Computed values

We ran DFT (PBEsol) on RhIr3GaGe3 (No. 6) and found that its net magnetization is 0.00 μ_B/atom.
When La3Ge2Si (No. 63) is calculated with DFT (r2SCAN), the net magnetization is 0.00 μ_B/atom.
We ran DFT (r2SCAN) on pyrochlore yttrium zirconate and found that its net magnetization is 0.00 μ_B/atom.
When Ca3WO6 (tricalcium tungstate) (No. 146) is calculated with DFT (r2SCAN), the net magnetization is 0.00 μ_B/atom.
When CsU2Pt4 (No. 71) is calculated with DFT (r2SCAN), the net magnetization is 0.00 μ_B/atom.
When Ba2Bi2O5 (No. 55) is calculated with r²SCAN+U, the net magnetization is 0.00 μ_B/atom.
We ran DFT (r2SCAN) on Li2Pd2Be (No. 71) and found that its net magnetization is 0.00 μ_B/atom.
When SrV2O4 (No. 59) is calculated with DFT (r2SCAN), the net magnetization is 0.00 μ_B/atom.
We ran r²SCAN+rVV10 on BaAuC4 (No. 191) and found that its net magnetization is 0.00 μ_B/atom.
We ran DFT (r2SCAN) on Nb2AuB (No. 63) and found that its net magnetization is 0.00 μ_B/atom.
When CaInAl3Si5O16 (P-1) is calculated with r²SCAN+rVV10, the net magnetization is 0.00 μ_B/atom.
We ran r²SCAN+rVV10 on Na2Li4Au3Sn3 (No. 156) and found that its net magnetization is 0.00 μ_B/atom.
We ran r²SCAN+rVV10 on RbNaNi2Rh2AlSi3 (No. 25) and found that its net magnetization is 0.00 μ_B/atom.
We ran r²SCAN+rVV10 on Ru3BiSb5 (No. 4) and found that its net magnetization is 0.00 μ_B/atom.
We ran DFT (LDA) on In2Ti3N4 (No. 164) and found that its net magnetization is 0.00 μ_B/atom.
We ran DFT (r2SCAN) on Ba3SrHf4O12 (I4/mmm) and found that its net magnetization is 0.00 μ_B/atom.